PBEsol gives intermetallic RuPdAl2 (space group Cmmm) a DOS near E_F (about ±0.4 eV) of 0.249 states/eV per atom. PET-OMat-S+D3(BJ) (machine-learned potential) predicts that a substitutional Zr impurity at the Ca site (Zr_Ca) in calcium fluoride CaF2 (space group Fm-3m) (sublattice concentration 1/8) has an energy of substitution of 4.9 eV.